Simulation summary

| Formula | System | Functional | Remark | Mean I-Ni ICOHP (added I bonded to 1 Al and 1 Ni) [eV] | Mean I-Ni bond order ICOBI (added I bonded to 1 Al and 1 Ni) | Mean I-Al ICOHP (added I bonded to 1 Al and 1 Ni) [eV] | Mean I-Al bond order ICOBI (added I bonded to 1 Al and 1 Ni) |
|---|---|---|---|---|---|---|---|
| initially clean NiAl(110) after adsorption of 8.7 I atoms per nm² | 0.92 nm² cell | r2SCAN+rVV10 | a rebuilt layer, which a real surface needn't reach; from a provisional projection | -1.58 | 0.29 | -3.81 | 0.63 |